Nb2N in P-31m, dissolved Sb, rich limits set by the pure elements or spontaneous vacancies, ignoring other compounds by r2SCAN (remark: this method missed its lab check; this route is in doubt) => equilibrium activation energy for diffusion by the Nb vacancy mechanism, relative to its most stable site (Nb-rich limit) 5.54 eV, Q (V_Nb mechanism, equilibrium, N-rich, from the most stable site) 3.97 eV
hydroxylated MgO(111) with 13.1 bridging OH groups per nm², band of the rock of CH3 bonded to N (the highest in wavenumber of 3 such; 3 modes per cell) at the reacting site after the step O-H* + Hf(NMe2)4 → O-Hf(NMe2)3* + HNMe2, computational cell 0.9 nm² in area by PBEsol (remark: not checked against measurements; the product may have lower forms; rough, from few k-points) => per-cell infrared absorption intensity summed over x and y in the surface plane 210 km/mol
a-InGaO (In:Ga = 1:1), 13 non-hydroxyl O atoms (those within 4 Å of the defect) at interstitial H (charge +1; as a hydroxyl; nearest metals In at 2.7 Å, In at 2.7 Å, In at 2.8 Å, Ga at 3.0 Å and Ga at 3.4 Å) by r2SCAN (remark: not checked against measurements; a learned potential made the glass; without the cell's charged background, about 0.2 eV higher per unit of positive charge) => average initial-state O 1s core-level binding energy shift relative to the same atoms in the defect-free structure 0.18 eV
adsorbate-free rutile-type SnO2(110), ordered monolayer of the phosphonic acid C4H11O3P (R-PO(OH)2 → RPO3H* + H*, R = butyl, H* on a surface anion), areal density 3.11 nm⁻², 2-molecule supercell by rev-vdW-DF2 (remark: this kind of calculation missed its lab check; sensitive to the slab's thickness; a proton has passed between the heads, so the equation gives their average form) => coating thickness t (highest atom of the surface before coating to highest atom of the monolayer, H ignored) 4.6 Å
adsorbed Ir monomer on compressively strained Al(111) (3%, biaxial) by transition-state theory on RPBE (remark: not checked against measurements; the prefactor is assumed, and may be tenfold off) => hopping rate per path in the easiest direction at 25 °C 7.2e+08 s⁻¹, hopping rate per path in the easiest direction at 100 °C 5.5e+09 s⁻¹, hopping rate per path in the easiest direction at 250 °C 6.2e+10 s⁻¹, hopping rate per path in the easiest direction at 400 °C 2.5e+11 s⁻¹
Cu in Fm-3m, Co-F pair (Co on Cu's site and F on Cu's site), 108-site supercell, 2.09 Å apart, on lattice sites 2.53 Å apart, sharing 4 host neighbours by RPBE on rescaled r2SCAN geometries (remark: the same calculation in r2SCAN missed its lab check on indium's pairs in Cu and Ag) => binding energy of the complex (positive if association is favoured) 0.015 eV
Si-I, S(Si)-N(i) pair, charge 0, spin 1/2, about Cs symmetry, nucleus: Si with 1 N at 1.77 Å and 3 Si at 2.24 to 2.34 Å, 4.38 Å from the atom with the most spin by PBEsol on HSE06 geometries (remark: the cell is far too small for this state) => ∫(ρ↑ − ρ↓) dV over the atom's Voronoi cell 0.013 electrons
fluorinated α-Al2O3(0001) with 10.2×10¹⁴ F/cm², ligand transfer F* + Al(CH3)3 → CH3* + AlF(CH3)2, which hands CH3 to a top Al atom (originally bonded to 2 O and 2 F; already with 1 CH3 in place of as many F), periodic surface cell, 1.37 nm² in area by RPBE//r2SCAN+rVV10 (remark: r2SCAN+rVV10 missed its lab check on barriers; a higher saddle may lie on the way; a lower path may exist; the saddle may be that of another motion; the starting surface has a lower form) => activation energy E_a, referenced to the adsorbed state 1.18 eV, E_TS − E_separated reactants 0.90 eV
diamond-cubic Ge in Fd-3m, No. 227, As(Ge)-Si(Ge) pair, at the measured lattice, charge +1, C3v symmetry, local vibrational mode: the 2nd highest of 2, mainly a stretch of As-Si by HSE06 => ω_harm (64-site cell, 1 k-point) 361 cm^-1
baddeleyite-type HfO2, Ba(Hf)-Ti(Hf) pair, ground-state configuration in each charge state by HSE06 (remark: not checked against measurements) => relaxation volume for q = -3, E_F at the VBM 20.8 Å³, Ω_rel for q = -3 with E_F at the conduction-band minimum 20.7 Å³
silver atom replacing aluminum at the Σ3 [1-10](111) symmetric tilt grain boundary in IrAl of CsCl type, ground-state solute position, one solute per 0.62 nm² of boundary by r2SCAN => shortest Ag–Ir interatomic distance involving the solute 2.82 Å, shortest Ag–Al interatomic distance involving the solute 3.11 Å, Bader charge on the Ag solute atom 0.13 e, Voronoi atomic volume of segregated Ag 17.8 Å³
rutile GeO2 in P42/mnm, Y on Ge's site, charge 0, spin 1/2, about Cs symmetry, nucleus: Y with 8 O at 2.05 to 3.02 Å, part of the defect, 2.3 Å from the atom with the most spin by DD-PBE0 on HSE06 geometries (remark: the isotropic part lacks core polarization) => isotropic HFCC of ⁸⁹Y 4.40 MHz, ⁸⁹Y dipolar hyperfine coupling constant T (A∥ = A_iso + 2T) 0.25 MHz
H loss from adsorbed SiH2Cl2 to give SiHCl2* and H* on the Ni/Si termination of NiSi(111) after preadsorption of 8.6 CO/nm², slab area 1.16 × 10⁻¹⁴ cm² per cell by rev-vdW-DF2 (remark: this method missed its lab check on clean surfaces' barriers; the layer rearranges into a higher form than its reference, and a lower one may exist; the surface itself rearranges; the barrier may be too high, as the path starts above the reactants' lowest state) => activation energy of the reverse reaction from the separately adsorbed products 1.54 eV
non-crystalline InGaZnO4 formed by cooling at 270 kelvin per picosecond, In atom (with a share of the trapped electrons; neighbours O at 2.16, 2.22, 2.23 and 2.34 Å; nearest metal Zn at 2.61 Å; 1.88 Å from the defect) at an O vacancy with one H 3.6 Å away (charge -1; as H on metal; the missing O was bonded to 2 In and 1 Ga; the metals nearest to the vacant site are Zn at 1.5 Å, In at 1.9 Å, Zn at 2.1 Å, Zn at 2.6 Å and Ga at 3.0 Å) by LAK ΔSCF on r2SCAN geometries (remark: not checked against measurements; a learned potential made the glass; metals trap two of the electrons, and in HSE06 such forms are almost never as stable as charge +1; includes a lasting rearrangement of the glass; without the cell's charged background, about 0.2 eV higher per unit of positive charge) => In 3d BE shift vs. mean In BE of the defect-free film -0.10 eV
O-vacancy defect in an a-In-Zn-O film composition of In:Zn = 1:1 (atomic) by r2SCAN + transition-state theory (remark: a learned potential made the glass; not checked against measurements) => inter-sample standard deviation of the diffusivity activation energy, charge state +2, between 100 and 400 °C 0.15 eV
Al2SbAs in P-4m2, Ti on Al's site, an ordered alloy by HSE06 (remark: this method missed its lab check on levels) => free-to-bound emission linewidth at 300 K (electron capture in charge state +1) 0.22 eV